Calculated properties

Formula, Symmetry, Case, Functional, Remark, Result
tetragonal CdZn4O5, I-4m2, -, hybrid DFT (HSE06), -, computed minimum vertical gap between the valence and conduction bands 1.89 eV
PuB2C, R-3m, -, DFT (r2SCAN), the magnetic order is undecided, magnetization M 0.43 μ_B/atom
pyrochlore Cd2Sb2O7, -, -, DFT (r2SCAN), -, density ρ 7.06 g cm⁻³; decomposition energy ΔEd (compound minus competing phases) -56 meV per atom; E_coh per atom 4.01 eV per atom
monoclinic Sc2GeTe4, C2/m, "gap: G0W0, wavelength: 193, period: 100, width: 30, height: 150", "Meep, on r2SCAN with the gap of G0W0@r2SCAN", -, extinction ratio of the wire grid at 193 nm 12.8 dB; transmittance of the wire-grid polariser at a wavelength of 193 nm 26 %
tetragonal Cu2Ag3, P4/nmm, -, DFT (r2SCAN), -, magnetization M 0.00 μ_B/atom
tetragonal Ga2SiS, I-42d, -, r2SCAN+rVV10, without LO-TO splitting, highest Γ-point phonon frequency 415 cm⁻¹
SrBi4Ti4O15, Cmc21, -, hybrid DFT (HSE06), -, atomic volume 12.8 Å3/atom
half-Heusler ZrCoSb, -, -, hybrid DFT (HSE06), -, computed minimum vertical gap between the valence and conduction bands 2.53 eV
tetragonal Mg2Cd3TeS4 (001) surface, I-4m2, -, DFT (r2SCAN), -, surface energy σ 0.50 J m⁻²
orthorhombic Nb3GaSi, Cmmm, -, DFT (r2SCAN), -, "r2SCAN square-wire resistivity ρ (w = 8 nm, T = 300 K, any SOC correction included) 55.4 micro-ohm cm; τ_Drude (300 K, r2SCAN, SOC-corrected where applicable) 15.4 fs; phonon-limited resistivity at 77 K from the Ziman formula (r2SCAN, including any spin-orbit correction) 4.54 micro-ohm cm; ωp (r2SCAN + SOC correction, if any) 3.00 eV; d ln ρe-ph/dT at T = 300 K (r2SCAN, SOC-corrected where applicable) 0.378 % per K; resistivity anisotropy ρ_max/ρ_min 1.23"
orthorhombic NbNiSi, Pnma, spin-orbit: if heavy, r2SCAN with the coupling to phonons, -, Sommerfeld constant from r2SCAN with any spin-orbit coupling correction included 6.89 mJ/(mol K²)
MgGa2SiN4, I-42m, -, hybrid DFT (HSE06), -, computed minimum vertical gap between the valence and conduction bands 4.41 eV
cubic Tm3Au3Sb4 (100) surface, I-43d, -, DFT (r2SCAN), -, surface energy σ 1.04 J m⁻²
orthorhombic BaPt5Ge2, Immm, -, DFT (r2SCAN), -, density ρ 14.21 g cm⁻³; decomposition energy ΔEd (compound minus competing phases) 29 meV per atom; E_coh per atom 5.40 eV per atom; total DOS at the Fermi energy 0.33 per eV per atom
cubic GdAl2, Fd-3m, -, DFT (r2SCAN), -, atomic volume 20.4 Å3/atom
tetragonal Pr2NiO4, I4/mmm, -, r2SCAN+U, -, heat of formation -2.93 eV per atom
Ti4CrBi2, I4/mcm, -, "r2SCAN+rVV10, with independent particles", -, film extinction coefficient at 365 nm 3.04; index of refraction of the film at 365 nm 3.16
chalcopyrite LiInTe2 (101) surface, -, -, DFT (r2SCAN), -, surface energy σ 0.35 J m⁻²
orthorhombic TiSBr, Pmmn, -, r2SCAN+D4, -, heat of formation -1.56 eV per atom
Nb2SnB, P63/mmc, -, r2SCAN+rVV10, -, atomic volume 16.3 Å3/atom
tetragonal Sm2InGe2, P4/mbm, -, DFT (r2SCAN), -, heat of formation -0.85 eV per atom
hexagonal YZnSn, P63/mmc, -, r2SCAN+rVV10, -, atomic volume 22.8 Å3/atom
SrTe2, I4/mcm, -, rev-vdW-DF2, -, density ρ 5.53 g cm⁻³; decomposition energy ΔEd (compound minus competing phases) 22 meV per atom
monoclinic Sr2O(SO4), C2/m, -, r2SCAN0, -, electronic dielectric constant 2.59; minimum optical phonon frequency at q = 0 -19 cm⁻¹; highest zone-centre phonon wavenumber with the longitudinal-optical (LO) correction 1269 cm⁻¹